We ran SOGGA on BaMn2Bi2 (space group I4/mmm) (at p = 0.5 GPa) and found that its net magnetic moment μ is 0.0 Bohr magnetons per atom. When FeF4 (space group Cmmm) (uniaxial [100] strain of +1.5%, laterally clamped) is calculated with MS0 (remark: not the ground state), the net magnetic moment μ is 0.0 Bohr magnetons per atom. When ZnVF6 (space group P312) (on the lattice of ZnNbF6) is calculated with r²SCAN+rVV10, the net magnetic moment μ is 0.1 Bohr magnetons per atom. When Zn2VO4 (space group C2/m) is calculated with GGA-PBEsol, the net magnetic moment μ is 0.1 Bohr magnetons per atom. When MgPt2Ni (space group Cmmm) (+2.25% shear, axes [010] and [100]) is calculated with r²SCAN+rVV10, the net magnetic moment μ is 0.3 Bohr magnetons per atom. When Li2CrOCl5 (space group Cm) is calculated with PBEsol+U, the net magnetic moment μ is 0.1 Bohr magnetons per atom. We ran SOGGA on CrMn2Ga (space group Fm-3m) (+2.4% biaxial strain in (001), no Poisson relaxation) (remark: doubtful) and found that its net magnetic moment μ is 0.2 Bohr magnetons per atom. We ran GGA-PBEsol on MnHgCl2 (space group C2/m) (+2.4% biaxial strain in the (010) plane, other dimensions held) and found that its net magnetic moment μ is 0.0 Bohr magnetons per atom.